Calculated properties

B diffusion along the Σ19 (116)[1-10] symmetric tilt grain boundary in bcc W; DFT (PBEsol) (remark: the same calculation in r2SCAN missed its lab check; may depend on the cell's width); migration barrier of the interstitial B (along [33-1]) 3.68 eV